{"formula": "clean GaN(101̄0) surface", "case": "surface Ga atom (bonded to 3 N, and to Cl of the adsorbate; level with the adsorbate-free surface's top heavy atom; one of 2 alike) beside intact adsorbed ZrCl4, surface concentration Γ = 1.01 nm⁻²", "xc": "r2SCAN+rVV10", "distance from Ga to its nearest bonded N neighbour [angstrom]": 1.83, "Ga-N bond length (max) [angstrom]": 1.95, "Ga–Cl bond length to the adsorbate [angstrom]": 2.42}